Crystal & System & Method & Remark & Result \\
\hline
first-order saddle point along the gas-phase silylation pathway from TaBr$_{5}$ + SiHCl$_{3}$ to Ta(SiCl$_{3}$)Br$_{4}$ + HBr & singlet-state reaction & ωB97X-D3(BJ) & - & Ta-Br distance (breaking bond) 3.10 angstrom; bond order (Mayer) of the Ta–Br bond undergoing cleavage 0.38; H-Si distance (breaking bond) 1.96 angstrom; bond order (Mayer) of the H–Si bond undergoing cleavage 0.14; forming Ta–Si bond length 2.69 angstrom; Ta–Si Mayer bond order (forming bond) 0.74 \\
prereaction complex for the ligand exchange TaBr$_{5}$(g) + AlH(CH$_{3}$)$_{2}$(g) → TaHBr$_{4}$(g) + Al(CH$_{3}$)$_{2}$Br(g) & singlet state & ωB97X-D3(BJ) & - & Ta–Br distance (bond broken in the reaction) 2.68 angstrom; Ta-Br Mayer bond order (bond broken by the reaction) 0.61; Al–H distance (bond broken in the reaction) 1.58 angstrom; Al-H Mayer bond order (bond broken by the reaction) 0.98; tantalum–hydrogen distance for the bond that the reaction forms 4.06 angstrom; Mayer bond order of the Ta–H bond formed in the reaction 0.00 \\
TaBr$_{4}$···SiBrCl$_{3}$ product complex formed by gas-phase abstraction from TaBr$_{5}$ by SiCl$_{3}$ & calculated as a doublet & ωB97X-D3(BJ) & - & Ta–Br distance (bond broken in the reaction) 2.89 angstrom; Ta-Br Mayer bond order (bond broken by the reaction) 0.28; silicon–bromine distance for the bond that the reaction forms 2.21 angstrom; Mayer bond order of the Si–Br bond formed in the reaction 1.11 \\
the transition state of the gas-phase abstraction TaBr5 + H → TaBr4 + HBr & doublet path & ωB97X-D3(BJ) & - & Ta-Br distance (breaking bond) 2.48 angstrom; bond order (Mayer) of the Ta–Br bond undergoing cleavage 1.06; forming H–Br bond length 2.09 angstrom; H–Br Mayer bond order (forming bond) 0.18 \\
TaBr$_{5}$ + AlH(CH$_{3}$)$_{2}$ → TaHBr$_{4}$ + Al(CH$_{3}$)$_{2}$Br (gas-phase ligand exchange) & - & ωB97X-D3(BJ) & - & bond length r(Ta–Br) (reactant 1, reacting bond) 2.46 angstrom; first-reactant Mayer bond order for the Ta–Br bond that undergoes reaction 1.15; Hirshfeld charge of Ta in the first reactant 0.48 e; separation between the Al and H atoms of the second reactant's reacting bond 1.59 angstrom; MBO(Al–H) for the reacting bond in the second reactant 0.94; Hirshfeld charge on Al in the second reactant 0.55 e \\
homogeneous gas reaction TaBr$_{5}$ + SiH$_{2}$ → Ta(SiH$_{2}$Br)Br$_{4}$ (bond insertion) & - & ωB97X-D3(BJ) & the bond is only partly broken in the product & separation in the product of the tantalum and bromine atoms whose bond was cleaved 2.85 angstrom; Mayer bond index for the cleaved Ta-Br bond in the product 0.41; newly formed Ta–Si bond distance in the product 2.56 angstrom; BO_Mayer(Ta–Si) of the new bond in the product 0.87; newly formed Si–Br bond distance in the product 2.28 angstrom; BO_Mayer(Si–Br) of the new bond in the product 0.93 \\
the transition state of the gas-phase protolysis TaBr5 + HI → TaBr4I + HBr & singlet path & ωB97X-D3(BJ) & - & Ta-Br distance (breaking bond) 2.69 angstrom; bond order (Mayer) of the Ta–Br bond undergoing cleavage 0.66; H-I distance (breaking bond) 1.85 angstrom; bond order (Mayer) of the H–I bond undergoing cleavage 0.51; forming Ta–I bond length 2.90 angstrom; Ta–I Mayer bond order (forming bond) 0.67 \\
transition state for gas-phase ligand exchange between TaBr$_{5}$ and Si$_{2}$H$_{6}$ to give TaHBr$_{4}$ and SiH$_{3}$SiH$_{2}$Br & singlet-state reaction & ωB97X-D3(BJ) & - & Ta-Br distance (breaking bond) 2.71 angstrom; bond order (Mayer) of the Ta–Br bond undergoing cleavage 0.53; Si-H distance (breaking bond) 1.80 angstrom; bond order (Mayer) of the Si–H bond undergoing cleavage 0.30; forming Ta–H bond length 1.80 angstrom; Ta–H Mayer bond order (forming bond) 0.59 \\
the gas-phase abstraction TaBr5 + SiH3 → TaBr4 + SiH3Br & - & ωB97X-D3(BJ) & - & bond length r(Ta–Br) (reactant 1, reacting bond) 2.46 angstrom; first-reactant Mayer bond order for the Ta–Br bond that undergoes reaction 1.15; Hirshfeld charge of Ta in the first reactant 0.48 e \\